First-principles data

polar orthorhombic (Pca21) Hf0.5Zr0.5O2 with Yb on 18.8% of the cation sites and compensating vacancies on 4.69% of the O sites (stress-free, one quasi-random Hf13Zr13Yb6O61 cell) was studied in hybrid DFT (HSE06) (remark: not checked against measurements; the polar phase is strongly distorted), where its polycrystalline bulk modulus in the Hill approximation equals 207 GPa and its Hill-averaged shear modulus equals 90 GPa.
polar orthorhombic (Pca21) Hf0.5Zr0.5O2 with In on 6.25% of the cation sites and Ta on 6.25% of the cation sites (stress-free, one quasi-random Hf14Zr14In2Ta2O64 cell) was studied in hybrid DFT (HSE06) (remark: not checked against measurements), where its polycrystalline bulk modulus in the Hill approximation equals 203 GPa and its Hill-averaged shear modulus equals 109 GPa.
polar orthorhombic (Pca21) HfO2 with In on 3.12% of the cation sites and Nb on 3.12% of the cation sites (stress-free, one quasi-random Hf30InNbO64 cell) was studied in hybrid DFT (HSE06) (remark: not checked against measurements), where its polycrystalline bulk modulus in the Hill approximation equals 213 GPa and its Hill-averaged shear modulus equals 116 GPa.
tetragonal (P42/nmc) Hf0.5Zr0.5O2 doped with Si on 3.12% of the cation sites, plus uncompensated vacancies on 3.12% of the O sites (stress-free, one quasi-random Zr16Hf15SiO62 cell) was studied in r²SCAN+rVV10 (remark: not checked against measurements), where its polycrystalline bulk modulus in the Hill approximation equals 190 GPa and its Hill-averaged shear modulus equals 58 GPa.